HSE06 ΔSCF on r2SCAN+rVV10 geometries run on hydroxylated m-HfO2(-111) with terminal and bridging OH coverages of 2.3 and 2.3 nm⁻², S atom (bonded to H and C, and to Hf of the surface; donating an H bond to O) of intact adsorbed EtSH, adsorbed at an areal density of 0.76/nm² (remark: not checked against measurements) finished: core-level S 2p3/2 binding-energy shift (relative to S bonded to H and C in gaseous EtSH) = -0.95 eV